First-principles data

r²SCAN predicts that NaCdIn2(PO4)3 (space group C2/c) has a Cd 4d orbital occupancy per atom of 10, a DOS-weighted average of E − E_VBM over occupied Cd 4d states of -5.88 eV, an In 5s orbital occupancy per atom of 0.5, a DOS-weighted average of E − E_VBM over occupied In 5s states of -6.18 eV, an In 5p orbital occupancy per atom of 0.7 and a DOS-weighted average of E − E_VBM over occupied In 5p states of -4.58 eV.
r2SCAN+rVV10 gives SrHI2 (space group C2/m) a calculated Eg^dir of 4.50 eV and a calculated E_gap with SO coupling of 4.02 eV.